## monoclinic HfO2 [P21/c], N on O's site next to interstitial Li, charge -1, spin 1/2, on the O site with 4 Hf at a mean 2.20 Å, about C1 symmetry, nucleus: Hf with 7 O at 2.05 to 2.24 Å, 3.41 Å from the atom with the most spin
HSE06 hybrid DFT results
remark: hardly checked against measurements for such a metal; this charge is never the stable one; the orbital term is left out, and may be large; the isotropic part lacks core polarization
hafnium-177 hyperfine interaction tensor eigenvalue closest to zero: 21.6 MHz
¹⁷⁷Hf HFC principal value Aii (second largest in magnitude): 24.4 MHz
¹⁷⁷Hf A-tensor eigenvalue of largest magnitude: 24.7 MHz